{"compound": "PbSiC2", "space_group": "P3m1", "system": "-3% biaxial strain in the (0001) plane", "method": "HSE06@PBE", "calculated energy band gap [eV]": 1.09}
{"compound": "ZrTa3C4", "space_group": "C2/m", "system": "+1% biaxial strain in the (001) plane", "method": "r2SCAN meta-GGA", "atomic volume [Å³ per atom]": 11.7}
{"compound": "Al2TeS", "space_group": "Fmmm", "system": "on the lattice of Ga2TeS", "method": "DFT (PBEsol)", "calculated energy band gap [eV]": 0.00}
{"compound": "6H-zinc sulfide", "system": "-3% biaxial strain in the (0001) plane", "method": "DFT (PBE)", "perpendicular strain ε_⊥ along the (0001) normal [%]": 1.860}
{"compound": "AgZr2C", "space_group": "P63/mmc", "system": "on the lattice of Zr2InC", "method": "r2SCAN meta-GGA", "DOS near E_F (about ±0.2 eV) [states/eV per atom]": 0.840}
{"compound": "V2SSeTe2", "space_group": "Cm", "method": "rVV10", "atomic volume [Å³ per atom]": 22.8}
{"compound": "Al2LuLaO6", "space_group": "I-42m", "system": "+3% biaxial strain in the (001) plane, other dimensions held", "method": "PBEsol0", "calculated smallest direct gap [eV]": 6.139}
{"compound": "Mg4CdO5", "space_group": "I-4m2", "system": "-0.8% biaxial strain in the (001) plane", "method": "DFT-LDA", "remark": "doubtful", "harmonic average of the effective mass of holes over crystal directions [mₑ]": 1.370}
{"compound": "BiHgTl2F6", "space_group": "Fm-3m", "method": "PET-MAD-S 1.6 (machine-learned potential)", "formation energy from the elements [eV/atom]": -1.91}
{"compound": "Cu2As2O7", "space_group": "C2/m", "method": "DFT-LDA", "net spin moment [μB/atom]": 0.00}
{"compound": "bronze-phase titanium dioxide", "system": "-1.5% uniaxial strain along [010]", "method": "vdW-DF-cx", "calculated smallest direct gap [eV]": 3.036, "observed": "unstrained TiO2 (anatase, I41/amd): smallest direct gap = 3.5 eV"}
{"compound": "tetragonal perovskite lead titanate", "system": "+2% biaxial strain in the (001) plane", "method": "SCAN", "calculated smallest direct gap [eV]": 2.248}
{"compound": "Tb2Co3Si", "space_group": "P63/mmc", "method": "DFT (PBE)", "formation energy from the elements [eV/atom]": -0.42}
{"compound": "PbTeO3 (lead tellurite)", "space_group": "P21/m", "system": "+1% uniaxial strain along [010]", "method": "DFT (PBEsol)", "harmonic average of the effective mass of holes over crystal directions [mₑ]": 1.234}
{"compound": "AlGaSb2", "space_group": "Cm", "method": "r2SCAN meta-GGA", "atomic volume [Å³ per atom]": 23.4}
{"compound": "CuIr2FeTi4", "space_group": "R-3m", "method": "MACE-MPA-0 (machine-learned potential)", "formation energy from the elements [eV/atom]": -0.59}
{"compound": "HfZrO4 (HZO)", "space_group": "P-4m2", "method": "HSE06@PBE", "calculated energy band gap [eV]": 6.34}
{"compound": "Si2N2O", "space_group": "Cmc21", "system": "-1% uniaxial strain along [100]", "method": "HSE06@PBE", "calculated smallest direct gap [eV]": 6.474}
{"compound": "NiCoRu2", "space_group": "P4/mmm", "method": "DFT (PBE)", "remark": "doubtful: the cell is unstable against strain in DFT", "second-order elastic constant C11 [GPa]": 175.7, "second-order elastic constant C12 [GPa]": 313.8, "second-order elastic constant C13 [GPa]": 223.7, "second-order elastic constant C33 [GPa]": 264.9, "second-order elastic constant C44 [GPa]": 158.7}
{"compound": "SnSi2", "space_group": "I4/mmm", "method": "DFT-LDA", "atomic volume [Å³ per atom]": 18.7}
{"compound": "W3MoO12", "space_group": "I4mm", "system": "-2.4% biaxial strain in the (001) plane", "method": "DFT (PBEsol)", "strain energy per atom [meV atom⁻¹]": 22.37, "avg. in-plane stress (+ = tension) [GPa]": -10.19}
{"compound": "SnSi7", "space_group": "Pm", "method": "HSE06 hybrid DFT", "calculated energy band gap [eV]": 0.50}
{"compound": "Al2FeLaO6", "space_group": "I-42m", "method": "r2SCAN meta-GGA", "remark": "not the ground state", "harmonic average of the effective mass of holes over crystal directions [mₑ]": 1.017, "largest local magnetic moment (spin contribution) [μ_B]": 3.872}
{"compound": "Ti2HfPb3O9", "space_group": "Cmmm", "system": "at 6 GPa", "method": "DFT (PBEsol)", "atomic volume [Å³ per atom]": 12.3}